Calculated properties

| formula | system | method | remark | result |
|---|---|---|---|---|
| (2×1) Si(001) with H termination everywhere else | band of the symmetric B-Cl stretch of Cl bonded to B (mixed with the motion of the slab's own bonds; Si-B stretch of B bonded to two Cl and Si; one mode per cell) at the reacting site after the step BCl3(g) → BCl2* + Cl* (at the two atoms of one dimer (bare Si and bare Si)), slab model with a cell area of 2.4 nm² | DFT (PBEsol) | not checked against measurements; the product may have lower forms; rough, from few k-points | in-plane IR intensity per cell (x + y) 1.4 km/mol |
| alpha-cristobalite SiO₂ (101) surface carrying 4.9 × 10¹⁴ single silanols/cm² | band of the rock of CH3 bonded to C (mixed with the C-C stretch of CH3 bonded to C; the 3rd highest in wavenumber of 4 such; 6 modes per cell) at the reacting site after the step O-H* + Mo(NtBu)2(NMe2)2 → O-Mo(NtBu)2(NMe2)* + HNMe2, slab model with a cell area of 1.6 nm² | DFT (PBEsol) | not checked against measurements; the product may have lower forms | IR intensity per cell with the field normal to the surface 32 km/mol |
| β-Si₃N₄(0001) with 6.0 NH₂/nm² and 6.0 NH/nm² | band of the N-H stretch of weakly hydrogen-bonded NH bonded to two Si (3 modes per cell) at the reacting site before the step N-H* + Hf(OMe)4 → N-Hf(OMe)3* + MeOH, slab model with a cell area of 1.5 nm² | r2SCAN+rVV10 | not checked against measurements | IR intensity per cell with the field normal to the surface 34 km/mol |